Calculated properties

| compound | case | theory | remark | result |
|---|---|---|---|---|
| RuCp2 adsorbed on Ir(111), with a quarter layer of O in fcc hollows (2×2) | coverage 0.98 per nm², intact | rev-vdW-DF2 | not checked against measurements; partly dissociated, with a bond stretched by over 18% | E_slab+ads − E_slab − E_ads,free -0.96 eV |
| non-crystalline InGaZnO4 carrying 6.9 OH per nm² of surface | Cl atom (bonded to Si, and to Zn of the surface) of intact adsorbed Si2Cl6, adsorbed at an areal density of 0.86/nm² | r2SCAN ΔSCF on r2SCAN+rVV10 geometries | its lab check passed, but had no case like this; one small patch, and a learned potential made the glass; the surface is metastable, as it has a lower form; at best metastable, as a reacted form is lower; a bond of the surface opens | Cl 2p3/2 XPS binding energy referred to the vacuum level of the surface before adsorption and calibrated to a single measured peak 203.71 eV |
| one Pd atom on suspended single-layer 1H-WSe2 with two adjacent Se2 double vacancies, each an empty column | at the energy maximum along the penetration reaction coordinate | r2SCAN+rVV10 | - | out-of-plane distance from the center plane of the sheet 0.60 Å; net atomic charge of Pd from Bader analysis -0.62 e; Hirshfeld moment on Pd 0.00 Bohr magnetons; total spin magnetic moment 0 Bohr magnetons; d_min(Pd–W) 2.40 Å; d_min(Pd–Se) 2.71 Å |
| hydroxylated (001) surface of anatase TiO2 with 4.7 terminal OH groups per nm² | surface O atom (bonded to H and Ti; accepting an H bond from O, donating an H bond to O; 0.1 Å below the surface's top heavy atom; O-Ti 1.77 Å; one of 3 alike) | r2SCAN ΔSCF on r2SCAN+rVV10 geometries | the real surface's full reconstruction is left out | O 1s ionization potential (IP, relative to vacuum, aligned to one experimental line) 536.17 eV; O 1s binding energy shift relative to the substrate peak 0.52 eV; initial-state contribution to the O 1s core-level shift relative to the substrate peak -0.39 eV; final-state contribution to the O 1s core-level shift relative to the substrate peak 0.91 eV |